Simulation summary

silver telluride (space group P2<sub>1</sub>2<sub>1</sub>2<sub>1</sub>, No. 19) by r2SCAN+rVV10 -> r2SCAN (∂p/∂T)_V at 300 K 3.38 MPa/K
CaLaAu<sub>2</sub>Ge<sub>2</sub> (space group P-3m1, No. 164) by r²SCAN -> r2SCAN (∂p/∂T)_V at 300 K 2.20 MPa/K
Ba(OH)<sub>2</sub>·H<sub>2</sub>O (space group Pm, No. 6) by r2SCAN+rVV10 -> r2SCAN (∂p/∂T)_V at 300 K 3.38 MPa/K
NaNbSe<sub>2</sub> (space group P6<sub>3</sub>/mmc, No. 194) by r2SCAN+rVV10 -> r2SCAN (∂p/∂T)_V at 300 K 2.49 MPa/K